crystal  space group  case  theory  remark  defect formation energy [eV]
AlCa2Cu4Ge3  P-4m2, No. 115  neutral germanium vacancy (V_{Ge}) (5-fold site), 30-atom supercell, referenced to the pure elements  DFT (r2SCAN)  -  2.2
tetragonal silver tetraiodomercurate  -  neutral iodine vacancy (V_{I}), 35-atom supercell, referenced to the pure elements  DFT (LDA)  doubtful: it includes the strain energy of another functional's geometry  2.6
AsB6N3P2  P3m1, No. 156  neutral nitrogen-on-phosphorus antisite defect (N_{P}) (site 2 of 2), 48-atom supercell, referenced to the pure elements  hybrid DFT (HSE06)  doubtful: it includes the strain energy of another functional's geometry  -0.8
Sr2MnTe2F2  P-4m2  neutral Sr vacancy, 28-atom cell, from the pure elements  hybrid DFT (HSE06)  doubtful: it includes the strain energy of another functional's geometry  6.2
IrNdSi3  I4mm, No. 107  neutral neodymium vacancy (V_{Nd}), 25-atom supercell, referenced to the pure elements  DFT (r2SCAN)  -  4.7
As4S3SiY8  R-3m, No. 166  neutral arsenic-on-sulfur antisite defect (As_{S}), 32-atom supercell, referenced to the pure elements  PET-OMAD-S (machine-learned potential)  -  1.3
AuPt3Si4Sr2  P-4m2, No. 115  neutral platinum-on-gold antisite defect (Pt_{Au}), 40-atom supercell, referenced to the pure elements  PET-OMat-S (machine-learned potential)  -  -1.1
PtS3SeSn  C2/m, No. 12  neutral sulfur-on-selenium antisite defect (S_{Se}), 48-atom supercell, referenced to the pure elements  hybrid DFT (HSE06)  -  0.0
Ru3IrCu2Al6  P4mm  neutral Al vacancy (site 5 of 6), 48-atom cell, from the pure elements  DFT-PBEsol  -  1.4
B3KO6Zn  P-1, No. 2  neutral zinc self-interstitial (Zn_{i}), 44-atom supercell, referenced to the pure elements  DFT-PBEsol  -  2.3
C2Ge7Si7  Cm, No. 8  neutral hydrogen interstitial (H_{i}), 32-atom supercell, referenced to the pure elements  hybrid DFT (HSE06)  doubtful: it includes the strain energy of another functional's geometry  0.2
Al2As7Ga6Sb  Pmm2, No. 25  neutral arsenic vacancy (V_{As}) (site 2 of 4), 32-atom supercell, referenced to the pure elements  LAK  doubtful: it includes the strain energy of another functional's geometry  3.9
N2PZr4  Cmcm, No. 63  neutral helium interstitial (He_{i}), 28-atom supercell, referenced to the pure elements  DFT-PBEsol  -  2.9
Ag2GaInSr  Imm2, No. 44  neutral gallium self-interstitial (Ga_{i}), 25-atom supercell, referenced to the pure elements  MS-B86bl  doubtful: it includes the strain energy of another functional's geometry  0.9
RuTiZn  I4mm, No. 107  neutral zinc vacancy (V_{Zn}), 27-atom supercell, referenced to the pure elements  DFT (r2SCAN)  -  2.3
Pb7S5SeTe  Imm2  neutral S vacancy (site 2 of 5), 28-atom cell, from the pure elements  SOGGA  doubtful: it includes the strain energy of another functional's geometry  2.2
CsF6HgRb  P3m1, No. 156  neutral oxygen interstitial (O_{i}), 27-atom supercell, referenced to the pure elements  MACE-MPA-0 (machine-learned potential)  -  1.5
H6IrKPb  P3m1, No. 156  neutral lead vacancy (V_{Pb}), 72-atom supercell, referenced to the pure elements  hybrid DFT (HSE06)  doubtful: it includes the strain energy of another functional's geometry  2.7
As7GaIn7Sb  Cm, No. 8  neutral indium vacancy (V_{In}) (site 4 of 5), 32-atom supercell, referenced to the pure elements  PET-MAD-S 1.6 (machine-learned potential)  -  3.5
Al3Co  P4_2/mnm, No. 136  neutral cobalt vacancy (V_{Co}), 32-site supercell, μ_Al at the Al-rich limit  SevenNet-0 (machine-learned potential)  -  -0.1
Sc6PtBi2  P31m  neutral Sc interstitial, 27-atom cell, from the pure elements  DFT (r2SCAN)  -  2.5
AgScZn2  F-43m, No. 216  neutral zinc vacancy (V_{Zn}) (next to 4 Sc and 4 Zn), 32-atom supercell, referenced to the pure elements  r2SCAN+SOC  doubtful: it includes the strain energy of another functional's geometry  0.9
BaMg2S3  Immm  neutral Mg vacancy, 30-atom cell, from the pure elements  MACE-MPA-0 (machine-learned potential)  -  4.2
EuPO4 (europium phosphate)  P2_1/c, No. 14  neutral europium self-interstitial (Eu_{i}), 24-atom supercell, referenced to the pure elements  DFT (r2SCAN)  -  -2.3